Crystal & Space group & Method & Remark & Enthalpy of mixing ΔH_mix from the Pm-3m end members RhAl and CuAl [meV per atom] \\
\hline
CuRhAl2 & P4/mmm & HSE06 & doubtful: the cell and its end members may not have kept one structure & -21.11 \\